Task: estimate the rev-vdW-DF2//r2SCAN+rVV10 result for the reaction O-Hf(C5H5)(NMe2)2* + O3 → O-Hf(NMe2)2(C5H5O3)* (oxidant's insertion; following O-H* + HfCp(NMe2)3 → O-Hf(C5H5)(NMe2)2* + HNMe2; the grafted Hf is bonded to one O of the surface) on α-cristobalite SiO2(101) with single silanols (one OH per surface Si) at 4.9 per nm² (1.63 nm² cell) (remark: not checked against measurements; a lower path may exist; a spin crossing wasn't calculated; an electron probably moves on adsorption; its electronic state is in doubt; one determinant describes ozone poorly; the surface has already gained unpaired spins).
Answer: transition-state energy relative to the adsorbed state 0.38 eV

Task: estimate the HSE06-D3(BJ)//r2SCAN+rVV10 with a ωB97M-V cluster correction result for the etch step (*Ge)(*Si)(*SiCl)SiCl + HCl(g) → (*Ge)(*SiCl)SiCl2 + *SiH (HCl breaking the Si-Si back bond; Ge in place of one of the site's Si neighbours) on Cl-Si(100) surface (2×1, 1 Cl on each dimer atom) (1.18 nm² cell) (remark: r2SCAN+rVV10 missed its lab check on barriers; a higher saddle may lie on the way).
Answer: intrinsic activation barrier (referenced to the adsorbed reactants) 1.84 eV, ΔE‡ measured from the separated reactants 1.69 eV, backward barrier 1.63 eV and overall barrier height (largest energy of any state relative to any preceding state) 1.84 eV

Q: What does rev-vdW-DF2//r2SCAN+rVV10 give for the reaction O-H* + SiMe3(NMe2) → O-SiMe3* + HNMe2 (first ligand exchange) on amorphous Al2O3 with 7.2 OH per nm² (1.11 nm² cell) (remark: r2SCAN+rVV10 missed its lab check on barriers; one patch of a glass that a learned potential made; the barrier may be largely the molecule's release from another site; the saddle may be that of another motion)?
A: The transition-state energy relative to the adsorbed state is 0.71 eV, the apparent barrier referenced to separated reactants is -0.30 eV, the E_a,rev (from adsorbed products) is 1.28 eV and the energetic span of the reaction path, desorption included (largest rise from any state to a later one) is 0.72 eV.

Q: What does HSE06-D3(BJ)//r2SCAN+rVV10 give for the etch step (*N)3Si(NH2) + H2O(g) → (*N)2Si(NH2)(OH) + *NH (H2O breaking the Si-N back bond) on amorphous Si3N4 substrate covered with NH2 at 4.3 per nm² and NH at 4.3 per nm² (at the Si that starts bonded to N at 1.73, N at 1.73, N at 1.79 and N at 1.79 Å, whose 1.79 Å bond breaks, 1.16 nm² cell) (remark: r2SCAN+rVV10 missed its lab check on barriers; its edge-sharing tetrahedra may be unusually reactive; one patch of a glass that a learned potential made; one site of one small amorphous model; the surface is metastable, as it has a lower form)?
A: The intrinsic activation barrier (referenced to the adsorbed reactants) is 1.00 eV, the ΔE‡ measured from the separated reactants is 0.30 eV and the backward barrier is 1.75 eV.